Calculated properties

| formula | case | functional | remark | initial-state Zn 1s core-level binding energy shift relative to the Zn average in the defect-free film [eV] | initial-state contribution to the Zn 1s binding energy shift, referenced to the same atom with no defect present [eV] |
|---|---|---|---|---|---|
| a-In-Zn-O (cation ratio In:Zn = 1:1) | Zn atom (bonded to 3 O; to 4 O without the defect; 1.70 Å from the defect) at an O vacancy holding one H (charge -1; as H on metal; the missing O was bonded to 1 In and 2 Zn; nearest metals Zn at 1.7 Å, In at 1.9 Å, Zn at 2.0 Å, Zn at 3.1 Å and Zn at 3.4 Å) | r2SCAN | not checked against measurements; a learned potential made the glass; it may ionize in a larger cell; metals trap two of the electrons, and in HSE06 such forms are almost never as stable as charge +1; without the cell's charged background, about 0.2 eV higher per unit of positive charge; with the core hole its sign may differ | 0.35 | 0.65 |
| In-Ga-Zn oxide (amorphous, 1:3:6 metal atomic ratio) | Zn atom (bonded to 4 O; 3.84 Å from the defect) at an O vacancy holding two H (charge +2; as one H on metal and a hydroxyl; the missing O was bonded to 3 In and 1 Zn; nearest metals In at 2.2 Å, In at 2.4 Å, Zn at 2.5 Å, In at 3.1 Å and In at 3.2 Å) | r2SCAN | not checked against measurements; a learned potential made the glass; without the cell's charged background, about 0.2 eV higher per unit of positive charge; with the core hole its sign may differ | 0.07 | -0.17 |
| a-Ga-Zn-O (cation ratio Ga:Zn = 1:5) | Zn atom (bonded to 4 O; 2.81 Å from the defect) at an O vacancy (charge +2; the missing O was bonded to 1 Ga and 2 Zn; nearest metals Zn at 2.0 Å, Zn at 2.7 Å, Ga at 2.7 Å, Zn at 2.8 Å and Zn at 3.0 Å) | r2SCAN | not checked against measurements; a learned potential made the glass; includes a lasting rearrangement of the glass; without the cell's charged background, about 0.2 eV higher per unit of positive charge; with the core hole its sign may differ | 0.13 | 0.19 |
| amorphous InGaZnO4 of low density (4.75 g/cm³) | Zn atom (bonded to 4 O; 2.04 Å from the defect) at an O vacancy with one H 4.1 Å away (charge +1; as H on metal; the missing O was bonded to 2 Ga and 1 Zn; the metals nearest to the vacant site are Zn at 2.0 Å, Ga at 2.5 Å, Ga at 3.3 Å, In at 3.6 Å and In at 3.7 Å) | r2SCAN | not checked against measurements; a learned potential made the glass; includes a lasting rearrangement of the glass; without the cell's charged background, about 0.2 eV higher per unit of positive charge; with the core hole its sign may differ | 0.58 | 0.43 |
| a-Ga-Zn-O (cation ratio Ga:Zn = 1:2) | Zn atom (bonded to 4 O; 2.55 Å from the defect) at interstitial H (charge +1; as a hydroxyl; nearest metals Ga at 2.4 Å, Zn at 2.5 Å, Zn at 2.5 Å, Zn at 2.7 Å and Zn at 2.7 Å) | r2SCAN | not checked against measurements; a learned potential made the glass; includes a lasting rearrangement of the glass; without the cell's charged background, about 0.2 eV higher per unit of positive charge; with the core hole its sign may differ | 0.62 | -0.09 |
| In-Ga-Zn oxide (amorphous, 2:1:2 metal atomic ratio) | Zn atom (bonded to 4 O; to 5 O without the defect; 2.20 Å from the defect) at an O vacancy with one H 2.9 Å away (charge -1; as H on metal; the missing O was bonded to 2 Ga and 1 Zn; the metals nearest to the vacant site are In at 2.1 Å, In at 2.1 Å, Zn at 2.2 Å, Zn at 3.3 Å and Ga at 3.4 Å) | r2SCAN | not checked against measurements; a learned potential made the glass; it may ionize in a larger cell; metals trap two of the electrons, and in HSE06 such forms are almost never as stable as charge +1; includes a lasting rearrangement of the glass; without the cell's charged background, about 0.2 eV higher per unit of positive charge; with the core hole its sign may differ | 0.10 | 0.64 |
| amorphous In-Ga-Zn oxide (In:Ga:Zn = 1:1:4) | Zn atom (with a share of the trapped electrons; neighbours O at 2.03, 2.06 and 2.06 Å; nearest metal Zn at 2.45 Å; 2.31 Å from the defect) at interstitial H (charge -1; as a hydroxyl; nearest metals Zn at 2.3 Å, Zn at 2.5 Å, Zn at 2.5 Å, Zn at 2.6 Å and Zn at 2.9 Å) | r2SCAN | not checked against measurements; a learned potential made the glass; metals trap two of the electrons, and in HSE06 such forms are almost never as stable as charge +1; includes a lasting rearrangement of the glass; without the cell's charged background, about 0.2 eV higher per unit of positive charge; with the core hole its sign may differ | 0.94 | 0.98 |
| In-Ga-Zn oxide (amorphous, 2:1:3 metal atomic ratio) | Zn atom (bonded to 4 O; to 5 O without the defect; 2.85 Å from the defect) at an O vacancy holding two H (charge 0; as two H on metals; the missing O was bonded to 2 In and 2 Zn; nearest metals In at 2.2 Å, In at 2.2 Å, Zn at 2.4 Å, Zn at 3.1 Å and Zn at 3.1 Å) | r2SCAN | not checked against measurements; a learned potential made the glass; with the core hole its sign may differ | 0.24 | 0.23 |